Calculated properties

Compound; Case; Theory; Remark; Result
hexagonal boron nitride; Be substitutional on B paired with a C substitutional on N (BeB–CN), at the measured lattice, charge +1, spin 1/2, about Cs symmetry, nucleus: B with 3 N at 1.44 to 1.46 Å, 1.46 Å from the atom with the most spin, mean of 2 alike, the higher in isotropic coupling's size of 2 such; HSE06; in a test radical the isotropic part was over 25% off the all-electron value; "principal ¹¹B hyperfine value (smallest in size) -6.05 MHz; principal ¹¹B hyperfine value (middle in size) -15.5 MHz; principal ¹¹B hyperfine value (largest in size) -16.9 MHz; core-polarization part of the isotropic ¹¹B hyperfine coupling 0.65 MHz"
amorphous Si28B24N54C8H10 cell representing SiBCN with 8 at.% H; reaction Si-C + CH3OH → Si-OCH3 + H-C of one molecule with one Si-C bond, scission of one 1.93 Å bond chosen for its low-lying transition state, with 3 N and 1 C around the attacked silicon and 2 B and 2 Si around the leaving carbon, whose other bonds lie 95°, 112° and 129° from it; r²SCAN on r²SCAN+rVV10 geometries; "barely checked against measurements; the glass is a bond-switching model; this glass's gap and easiest reactions may be those of defects; probably about 0.2 eV too low, to judge by coupled cluster on molecules"; "transition-state energy (relative to the free gas and the empty glass) 1.26 eV; activation barrier (from the molecule's lowest state beside the bond) 1.19 eV"
the aqueous cleavage of the Si-O bond of Si(CH=CH2)(CH3)2-OSiH3 (a cluster model of a silylated oxide or low-k film) by acid hydrolysis with H3O⁺; 3 further explicit waters, etchant at 1 mol/L, direct path with no adduct; ωB97M-V/C-PCM//B3LYP-D4; "this method missed its lab check; probably too high, as the hydronium must stay beside the bond"; "Gibbs energy barrier at 25 °C (largest rise from the reactants or any minimum reached first) 99.8 kJ/mol; log10 of the Eyring rate per bond in s⁻¹ (25 °C, 1 mol/L of etchant) -4.7"
single Fe adatom on fully H-passivated 4H-SiC(0001), one H on every outermost Si atom; -; rev-vdW-DF2; the same calculation in r2SCAN+rVV10 missed its lab check on barriers; hopping diffusion barrier in the easiest direction 0.739 eV
rutile GeO2 (P42/mnm) with a 2.08% Cl fraction on the O sublattice (1.5×10²¹ cm⁻³); periodic dopants in the neutral charge state, lattice vectors of the r2SCAN-relaxed undoped host, spin-orbit effects omitted; r2SCAN; not checked against measurements; "Fermi level above the conduction band edge (undoped host with as many electrons in rigid bands) 1.286 eV; density of states at the Fermi level (undoped host with as many electrons in rigid bands) 2.3e+21 per eV per cm³"
Mo/Ru(0001) (single adatom, B step, triangular microfacet); -; transition-state theory on r²SCAN+rVV10 with PBEsol's prefactor; "this method missed its lab check on barriers; the program warned about an electronic state; the slab's magnetism may be an artefact; the prefactor is assumed, and may be tenfold off"; "rate per path of descending the step by exchange (25 °C) 15000 s⁻¹; rate per path of descending the step by exchange (100 °C) 720000 s⁻¹"
the reaction SiCl4* → SiCl3* + Cl* on Si-terminated NiSi2(111) precovered with 15.6 Ni per nm²; 1.15 nm² cell; harmonic transition-state theory on optB88-vdW//rev-vdW-DF2; "the same calculation in rev-vdW-DF2 missed its lab check on clean surfaces' barriers; DFT didn't follow the whole path"; "log10 of the forward rate constant in s⁻¹ (200 °C) 10.2; log10 of the forward rate constant in s⁻¹ (300 °C) 10.7; log10 of the forward rate constant in s⁻¹ (400 °C) 11.0; log10 of the backward rate constant in s⁻¹ (300 °C, per site at unit coverages) 1.7; log10 of the reaction probability per collision from the gas (300 °C) 0.0"
reaction 1/2 [Cu(iPr-amd)]2(g) + 1/2 [Al(N(CH3)2)3]2(g) → Cu(s) + Al(N(CH3)2)2(iPr-amd)(g) + CH3NCH2(g) + 1/2 H2(g); iPr-amd: N,N'-diisopropylacetamidinate; optB88-vdW//rev-vdW-DF2; this method missed its lab check, putting depositions too far uphill; "electronic reaction energy 0.54 eV; reaction free energy with each gas at 1 bar (200 °C) -0.99 eV; reaction free energy with each gas at 1 bar (300 °C) -1.26 eV; reaction free energy with each gas at 1 bar (400 °C) -1.54 eV"